DFT results

Task: estimate the transition-state theory on r²SCAN+rVV10 result for the reaction Si-H + HBr → Si-Br + H2 of one molecule with one Si-H bond in hydrogenated amorphous silicon, with 10% H (modelled as H12Si108) (at one 1.5 Å bond picked as typical, with the attacked Si bonded to H at 1.50, Si at 2.38, Si at 2.39 and Si at 2.41 Å, and the leaving H to 1 Si) (remark: not checked against measurements; a learned potential made the glass; some cells of the glass have a lower form; no tunnelling or back reaction).
Answer: reaction rate per bond at 400 °C in equilibrium with a gas reservoir at 1 bar (log10 of the value in s⁻¹) -4.8 and reaction rate per bond at 900 °C in equilibrium with a gas reservoir at 1 bar (log10 of the value in s⁻¹) -0.2

Task: estimate the transition-state theory on r²SCAN+rVV10 result for the reaction Si-O + NH3 → Si-NH2 + H-O of one molecule with one Si-O bond in amorphous Y2Si2O7 (at one 1.61 Å bond picked for a low transition state, with the attacked Si bonded to 4 O, and the leaving O to 1 Si and 2 Y at angles of 120° and 130° to the bond) (remark: not checked against measurements; a learned potential made the glass; other bonds change too; the search is unsure in glasses with a metal; rough, as the saddle's unstable mode wasn't resolved; the attacked bond doesn't fully break; a higher saddle may lie on the way; no tunnelling or back reaction).
Answer: reaction rate per bond at 400 °C in equilibrium with a gas reservoir at 1 bar (log10 of the value in s⁻¹) -1.1 and reaction rate per bond at 900 °C in equilibrium with a gas reservoir at 1 bar (log10 of the value in s⁻¹) 1.4

Q: What does transition-state theory on r²SCAN+rVV10 give for the reaction B-O + CH3OH → B-OCH3 + H-O of one molecule with one B-O bond in Si$_{28}$B$_{6}$P$_{4}$O$_{75}$ glass (a borophosphosilicate with Si, B and P in the atomic proportions 14:3:2) (attack on B in one BO3 unit, breaking a representative 1.35 Å bond to the O that bridges 1 B and 1 Si at 149°) (remark: not checked against measurements; the glass is a bond-switching model; may be several orders of magnitude too high; the attacked bond doesn't fully break; the energy may include a settling of the glass; no tunnelling or back reaction)?
A: The reaction rate per bond at 25 °C in equilibrium with a gas reservoir at 1 bar (log10 of the value in s⁻¹) is -16.6.

Q: What does transition-state theory on r²SCAN+rVV10 give for the reaction Ga-O + NH3 → Ga-NH2 + H-O of one molecule with one Ga-O bond in non-crystalline Ga$_{2}$O$_{3}$ (one bond selected for low TS and product energies, r = 1.79 Å, CN(attacked Ga) = 4 O, CN(leaving O) = 2 Ga, angle at the leaving atom 103°) (remark: not checked against measurements; a learned potential made the glass; other bonds change too; the search is unsure in glasses with a metal; rough, as the saddle's unstable mode wasn't resolved; the attacked bond doesn't fully break; includes a lasting rearrangement of the glass; no tunnelling or back reaction)?
A: The reaction rate per bond at 400 °C in equilibrium with a gas reservoir at 1 bar (log10 of the value in s⁻¹) is 6.8 and the reaction rate per bond at 900 °C in equilibrium with a gas reservoir at 1 bar (log10 of the value in s⁻¹) is 6.4.